Computed values

Cu2InSn2 (No. 15) was studied in r²SCAN, where its states at the Fermi level equals 0.30 per eV per atom.
Co7Nb2 (No. 69) was studied in r²SCAN, where its states at the Fermi level equals 1.00 per eV per atom.
BaPdZnSb2 (P4/nmm) was studied in r2SCAN+rVV10, where its states at the Fermi level equals 0.27 per eV per atom.
EuGe2Rh2 (No. 139) was studied in r²SCAN, where its states at the Fermi level equals 0.49 per eV per atom.
Sr2PtAg (P21/m) was studied in r²SCAN, where its states at the Fermi level equals 0.37 per eV per atom.
Within r²SCAN, AsRh2Si (No. 31) is found to have a states at the Fermi level of 0.15 per eV per atom.
CrMnO6Sr2 (No. 123) was studied in r2SCAN+U, where its states at the Fermi level equals 0.26 per eV per atom.
Ag2B2FeO6 (No. 2) was studied in r2SCAN+U, where its states at the Fermi level equals 0.13 per eV per atom.